Simulation summary

r2SCAN+rVV10 predicts that a surface O atom (bonded to H and Si; donating an H bond to O; level with the surface's top heavy atom; one of 2 alike) of non-crystalline SiO2 carrying 4.1 OH per nm² of surface (remark: one small patch, and a learned potential made the glass; the surface is metastable, as it has a lower form) has a bonded O–H distance of 0.98 angstrom, a bonded O–Si distance of 1.59 angstrom and a H···acceptor distance of the hydrogen bond donated to O of 1.68 angstrom. r2SCAN+rVV10 gives an O atom (bonded to H and C, and to Al of the surface; donating an H bond to O) of intact adsorbed acetylacetone (enol) on bare alpha-Al2O3 (0001) (coverage 0.73 per nm²) (remark: at best metastable, as a reacted form is lower) a bonded O–H distance of 1.00 angstrom, a bonded O–C distance of 1.35 angstrom, an interatomic distance of the O-Al bond (adsorbate to substrate) of 2.15 angstrom, a H···acceptor distance of the hydrogen bond donated to O of 1.96 angstrom and a Δz above the uppermost heavy atom of the adsorbate-free surface of 2.1 angstrom.